| formula | symmetry | system | functional | result |
|---|---|---|---|---|
| trigonal ZrSn3Se8 | P-3m1 | shear strain of +2.25% between the [11-20] and [0001] directions | HSE06+D3 | mean NN distance 2.696 Å; d_min(Sn–first shell) 2.683 Å; maximum first-shell Sn–neighbour separation r_max 2.714 Å |
| trigonal MgBe7S5Se3 | P3m1 | - | GGA-PBEsol | reciprocal of the direction-averaged inverse hole effective mass 0.572 mₑ; median energy of optical transitions 6.779 eV |